Q: What does ωB97M-V//ωB97X-D3(BJ) give for the gas-phase dissociation Co(O2CH)⁻ (rearranged) → Co⁻ + O2CH (remark: not checked against measurements)?
A: The dissociation energy D_0 is 4.40 eV.

Q: What does HISS give for H_i in a-In-Ga-Zn-O (In:Ga:Zn = 2:1:2) (161-atom sample no. 7) (remark: a learned potential made the glass; not checked against measurements)?
A: The position of the (+1/-1) defect level below the bottom of the conduction band (energetically most favourable site for each charge, hydride centres only at -1) is -0.81 eV and the E<sub>C</sub> − ε(+1/-1) with each charge state at its lowest-energy site is -0.39 eV.

Task: estimate the BEEF-vdW on rescaled rev-vdW-DF2 geometries result for substitutional B at the Si site 3.0 Å below the Co/Si-terminated CoSi(100) surface (remark: the same calculation in rev-vdW-DF2 missed its lab check on pure metals; the clean slab may be magnetic).
Answer: substitution energy of B for Si (B referenced to gas-phase BH<sub>3</sub> minus 3/2 H<sub>2</sub>, Si to solid Si) 0.65 eV

Q: What does scalar-relativistic LDA give for a pair of neutral H and Ne atoms in vacuum (lowest electronic state found, relative to the separate atoms) (remark: not checked against measurements)?
A: The interaction potential at an internuclear distance of 2 Å is 0.049 eV, the interaction potential at an internuclear distance of 2.2 Å is 0.002 eV and the interaction potential at an internuclear distance of 2.4 Å is -0.016 eV.